Calculated properties

crystal; space group; case; experiment; functional; remark; specific surface energy [J/m2]
YScAlN3; P3m1; (11-20) surface plane, 8.0 Å slab; -; r2SCAN; doubtful: it includes the strain energy of another functional's geometry; 2.3
TiO2(B); C2/m; (110) surface, 10.7 Å film; TiO2 (rutile, P42/mnm): mean surface energy 2.2 J/m² (calorimetry); PET-MAD-S 1.6 (machine-learned potential); -; 0.8
Li4NH; I41/a; (001) surface plane, 12.3 Å slab; -; rSCAN; doubtful: it includes the strain energy of another functional's geometry; 0.9
In3GaTe4; P-1; (010) surface plane, 20.9 Å slab; -; r2SCAN; doubtful: it includes the strain energy of another functional's geometry; 0.2
Cd3S2Se; P-3m1; (11-20) surface plane, 5.8 Å slab; -; r2SCAN; -; 0.8
BaAl4; I4/mmm; (100) surface plane, 9.2 Å slab; -; RPBE; doubtful: it includes the strain energy of another functional's geometry; 0.7
SrCuO2; Cmcm; (001) surface, 8.0 Å film; -; PBE; -; 0.7
In2CS; P3m1; (11-20) surface plane, 5.7 Å slab; -; PET-MAD-S 1.6+D3(BJ) (machine-learned potential); -; 1.1
B2 CoAl; Pm-3m; (110) surface plane, 12.1 Å slab; -; PBE; -; 2.1
FeCo2; P-6m2; (11-20) surface, 4.9 Å film; -; EAM (force field); -; 2.1
BaNCSCl; P21/m; (010) surface, 6.9 Å film; -; r2SCAN; doubtful: it includes the strain energy of another functional's geometry; 0.3
VNbO4; Imm2; (100) surface plane, 3.9 Å slab; -; SevenNet-l3i5 (machine-learned potential); -; 0.4
WGeSi; I4mm; (100) surface, 4.9 Å film; -; PBEsol; -; 2.4
Zn2SeTe; P3m1; (11-20) surface plane, 6.3 Å slab; -; PET-OMAD-S (machine-learned potential); -; 0.3
CdZnTe2; P3m1; (11-20) surface, 9.0 Å film; -; PBE; -; 0.2
IrSi; P213; (001) surface plane, 9.5 Å slab; -; PBEsol; -; 1.6
CoPt; Pmma; (001) surface plane, 13.7 Å slab; -; MACE-MPA-0 (machine-learned potential); -; 1.8
W3MoSi8; Immm; (010) surface plane, 3.9 Å slab; -; PBEsol; -; 2.7
thortveitite-type Cd2V2O7; -; (110) surface plane, 11.1 Å slab; -; r2SCAN; doubtful: it includes the strain energy of another functional's geometry; 0.5
LuIn3; Pm-3m; (111) surface plane, 7.7 Å slab; -; PBE; doubtful: it includes the strain energy of another functional's geometry; 0.6
HfO2; C2/m; (100) surface plane, 12.6 Å slab; -; MACE-MPA-0 (machine-learned potential); -; 1.6
cubic Na3PS4; -; (001) surface plane, 17.3 Å slab; -; PET-OMat-S+D3(BJ) (machine-learned potential); -; 0.5
GaAl2N3; Imm2; (010) surface plane, 4.7 Å slab; -; PBEsol; -; 2.5
MoPt2; Immm; (001) surface plane, 4.1 Å slab; -; MEAM (force field); -; 2.9
TaNb3Ru4; Cmmm; (010) surface, 17.8 Å film; -; r2SCAN; doubtful: it includes the strain energy of another functional's geometry; 3.1
WPtPd; Imm2; (100) surface plane, 4.1 Å slab; -; PBE; doubtful: it includes the strain energy of another functional's geometry; 2.3
bcc In; -; (110) surface plane, 21.5 Å slab; In (I4/mmm): mean surface energy 0.674 J/m² (high temperature, near melting point); SevenNet-0 (machine-learned potential); -; 0.2
CrSi; P213; (001) surface plane, 6.8 Å slab; -; LDA; doubtful; 2.5
AuPS4; I-4; (100) surface, 16.4 Å film; -; PBE; -; -0.3
Nb2WMo; Cmmm; (010) surface plane, 4.5 Å slab; -; PBEsol; -; 2.8
RuCoGeSi; P21; (100) surface plane, 4.6 Å slab; -; MACE-MPA-0 (machine-learned potential); -; 1.7
W2C; Pbcn; (001) surface plane, 5.2 Å slab; -; PBEsol; -; 3.5